Simulation summary

Task: estimate the r2SCAN result for GePb₃Sn₂ [Imm2] (+1.5% biaxial strain in the (010) plane).
Answer: a-axis length 4.756 Å, unit-cell parameter b 13.88 Å, cell length c 6.735 Å, ρ 6.961 g cm⁻³, mean distance to the closest neighbouring atom 2.828 Å and distance from tin to the closest atom in its first coordination shell 2.937 Å